Simulation summary

With DFT-r2SCAN, we obtain for the random-alloy phase of CaRh₀.₅Sn₀.₅O₃ (space group Pnma) a V/N of 11.8 A^3/atom. With r2SCAN with HSE06 band edges, we obtain for Si-site Cu (CuSi) in disilicon dinitride oxide (space group Cmc2₁) an emission FWHM at 300 K for electron capture in charge state -1 of 0.63 eV. With r2SCAN+rVV10, we obtain for an olivine-type Ca₂SnS₄(121) slab (top layer S, then 2 S) a surface energy of 0.65 J/m². Calculations on the (010) surface of xilingolite (Pb₃Bi₂S₆) (top layer Pb₃Bi₂S₆, then Pb₃Bi₂S₆) with r2SCAN+rVV10 yield a surface energy of 0.58 J/m².